{"compound": "In5GaAl2P6Sb2", "space_group": "Pm", "method": "HSE", "remark": "doubtful: it includes the strain energy of another functional's geometry", "excess enthalpy over a mechanical mixture of R3m In3AlP3Sb and R3m Ga3AlP3Sb [meV atom⁻¹]": 17.51}
{"compound": "ordered In0.5Ga0.5AlO3", "space_group": "No. 8", "method": "GGA-PBEsol", "low-frequency dielectric constant": 10.4}
{"compound": "L12 PdAu3", "system": "(111) surface, 9.5 Å thick film", "method": "EAM (force field)", "surface formation energy [J/m^2]": 1.05}
{"compound": "SnGe4Se2Te3", "space_group": "Cm", "system": "(010) surface, 8.2 Å film", "method": "rSCAN", "E_vac − E_VBM [eV]": 4.83}
{"compound": "TaSi3C2Ge2", "space_group": "No. 156", "system": "(11-20) surface, 6.7 Å thick film", "method": "GGA-PBEsol", "vacuum work function [eV]": 4.76}
{"compound": "Ti3Pt3Ge2Si", "space_group": "No. 119", "system": "(100) surface, 8.4 Å thick film", "method": "GGA-PBE", "mean nearest-neighbor separation [Å]": 2.513, "film thickness (nucleus to nucleus) [Å]": 6.478, "minimum interatomic distance [Å]": 2.418}
{"compound": "alpha-TiCl3", "space_group": "R-3", "system": "Co substituting for Ti, 25% Co", "method": "rev-vdW-DF2", "DOS within ~0.4 eV of EF [states/eV per atom]": 0.641, "spin polarization near EF [%]": 8.53, "M_tot per cell [μB]": 4.528, "highest spin moment of any atom [μB]": 2.335}
{"compound": "tungsten(IV) selenide (WSe2)", "space_group": "No. 194", "system": "neutral Se vacancy defect, in-plane strain: -4.5% biaxial, plane: (0001), cell size: 24 atoms, μ_Se at the Se-rich limit", "method": "rev-vdW-DF2", "E_form [eV]": 2.12}